compound, case, method, remark, result
gaseous SiPhCl2, name: dichloro(phenyl)silicon, G0W0@ωB97X-D3(BJ)//ωB97X-D3(BJ), not checked against measurements, "electron binding energy of occupied level 13, numbered downward from the highest with degenerate levels taken together 14.3 eV; electron binding energy of occupied level 14, numbered downward from the highest with degenerate levels taken together 14.9 eV; electron binding energy of occupied level 15, numbered downward from the highest with degenerate levels taken together 15.5 eV; electron binding energy of occupied level 16, numbered downward from the highest with degenerate levels taken together 15.7 eV; electron binding energy of occupied level 17, numbered downward from the highest with degenerate levels taken together 16.6 eV; electron binding energy of occupied level 18, numbered downward from the highest with degenerate levels taken together 16.9 eV"
gaseous dmap, name: 1-dimethylamino-2-propoxyl radical, G0W0@ωB97X-D3(BJ)//ωB97X-D3(BJ), not checked against measurements, "electron binding energy of occupied level 13, numbered downward from the highest with degenerate levels taken together 14.6 eV; electron binding energy of occupied level 14, numbered downward from the highest with degenerate levels taken together 14.8 eV; electron binding energy of occupied level 15, numbered downward from the highest with degenerate levels taken together 15.4 eV; electron binding energy of occupied level 16, numbered downward from the highest with degenerate levels taken together 15.8 eV; electron binding energy of occupied level 17, numbered downward from the highest with degenerate levels taken together 16.3 eV; electron binding energy of occupied level 18, numbered downward from the highest with degenerate levels taken together 16.6 eV"
gaseous SeBr3, name: selenium tribromide, G0W0@ωB97X-D3(BJ)//ωB97X-D3(BJ), not checked against measurements, "electron binding energy of occupied level 13, numbered downward from the highest with degenerate levels taken together 21.8 eV; electron binding energy of occupied level 14, numbered downward from the highest with degenerate levels taken together 24.1 eV; electron binding energy of occupied level 15, numbered downward from the highest with degenerate levels taken together 24.5 eV; electron binding energy of occupied level 16, numbered downward from the highest with degenerate levels taken together 26.4 eV"
gaseous In(allyl)Me, name: (allyl)(methyl)indium, G0W0@ωB97X-D3(BJ)//ωB97X-D3(BJ), not checked against measurements, "electron binding energy of occupied level 13, numbered downward from the highest with degenerate levels taken together 21.4 eV; electron binding energy of occupied level 14, numbered downward from the highest with degenerate levels taken together 23.9 eV; electron binding energy of occupied level 15, numbered downward from the highest with degenerate levels taken together 24.1 eV; electron binding energy of occupied level 16, numbered downward from the highest with degenerate levels taken together 24.7 eV"
gaseous SeCl(OtBu), name: (tert-butoxo)chloroselenium, G0W0@ωB97X-D3(BJ)//ωB97X-D3(BJ), -, "electron binding energy of occupied level 13, numbered downward from the highest with degenerate levels taken together 18.4 eV"
gaseous Ru(C4H6)(CO)2, name: (butadiene)dicarbonylruthenium, G0W0@ωB97X-D3(BJ)//ωB97X-D3(BJ), not checked against measurements, "electron binding energy of occupied level 13, numbered downward from the highest with degenerate levels taken together 15.6 eV; electron binding energy of occupied level 14, numbered downward from the highest with degenerate levels taken together 17.1 eV; electron binding energy of occupied level 15, numbered downward from the highest with degenerate levels taken together 18.0 eV; electron binding energy of occupied level 16, numbered downward from the highest with degenerate levels taken together 18.5 eV; electron binding energy of occupied level 17, numbered downward from the highest with degenerate levels taken together 20.9 eV; electron binding energy of occupied level 18, numbered downward from the highest with degenerate levels taken together 23.0 eV"
gaseous HfCl2(NEt2), name: dichloro(diethylamido)hafnium, G0W0@ωB97X-D3(BJ)//ωB97X-D3(BJ), not checked against measurements, "electron binding energy of occupied level 13, numbered downward from the highest with degenerate levels taken together 14.8 eV; electron binding energy of occupied level 14, numbered downward from the highest with degenerate levels taken together 16.1 eV; electron binding energy of occupied level 15, numbered downward from the highest with degenerate levels taken together 16.5 eV; electron binding energy of occupied level 16, numbered downward from the highest with degenerate levels taken together 19.4 eV; electron binding energy of occupied level 17, numbered downward from the highest with degenerate levels taken together 21.1 eV; electron binding energy of occupied level 18, numbered downward from the highest with degenerate levels taken together 23.2 eV"
gaseous acac, name: the neutral radical of the acetylacetonato ligand, G0W0@ωB97X-D3(BJ)//ωB97X-D3(BJ), not checked against measurements, "electron binding energy of occupied level 13, numbered downward from the highest with degenerate levels taken together 15.2 eV; electron binding energy of occupied level 14, numbered downward from the highest with degenerate levels taken together 15.3 eV; electron binding energy of occupied level 15, numbered downward from the highest with degenerate levels taken together 15.4 eV; electron binding energy of occupied level 16, numbered downward from the highest with degenerate levels taken together 15.9 eV; electron binding energy of occupied level 17, numbered downward from the highest with degenerate levels taken together 16.3 eV; electron binding energy of occupied level 18, numbered downward from the highest with degenerate levels taken together 16.7 eV"
gaseous SiCl3(dmae), name: trichloro(2-dimethylaminoethoxy)silane, G0W0@ωB97X-D3(BJ)//ωB97X-D3(BJ), -, "electron binding energy of occupied level 13, numbered downward from the highest with degenerate levels taken together 14.4 eV; electron binding energy of occupied level 14, numbered downward from the highest with degenerate levels taken together 15.0 eV; electron binding energy of occupied level 15, numbered downward from the highest with degenerate levels taken together 15.5 eV; electron binding energy of occupied level 16, numbered downward from the highest with degenerate levels taken together 15.9 eV; electron binding energy of occupied level 17, numbered downward from the highest with degenerate levels taken together 16.2 eV; electron binding energy of occupied level 18, numbered downward from the highest with degenerate levels taken together 16.8 eV"
gaseous Si(NEt2)2, name: bis(diethylamido)silicon, G0W0@ωB97X-D3(BJ)//ωB97X-D3(BJ), -, "electron binding energy of occupied level 13, numbered downward from the highest with degenerate levels taken together 14.5 eV; electron binding energy of occupied level 14, numbered downward from the highest with degenerate levels taken together 15.2 eV; electron binding energy of occupied level 15, numbered downward from the highest with degenerate levels taken together 16.0 eV; electron binding energy of occupied level 16, numbered downward from the highest with degenerate levels taken together 16.4 eV; electron binding energy of occupied level 17, numbered downward from the highest with degenerate levels taken together 17.4 eV; electron binding energy of occupied level 18, numbered downward from the highest with degenerate levels taken together 18.8 eV"
gaseous SiMe3(O2CH), name: (formato)trimethylsilane, G0W0@ωB97X-D3(BJ)//ωB97X-D3(BJ), -, "electron binding energy of occupied level 13, numbered downward from the highest with degenerate levels taken together 17.8 eV"
gaseous Si(NEt2), name: (diethylamido)silicon, G0W0@ωB97X-D3(BJ)//ωB97X-D3(BJ), not checked against measurements, "electron binding energy of occupied level 13, numbered downward from the highest with degenerate levels taken together 16.4 eV; electron binding energy of occupied level 14, numbered downward from the highest with degenerate levels taken together 17.3 eV; electron binding energy of occupied level 15, numbered downward from the highest with degenerate levels taken together 19.4 eV; electron binding energy of occupied level 16, numbered downward from the highest with degenerate levels taken together 21.2 eV; electron binding energy of occupied level 17, numbered downward from the highest with degenerate levels taken together 23.4 eV; electron binding energy of occupied level 18, numbered downward from the highest with degenerate levels taken together 24.5 eV"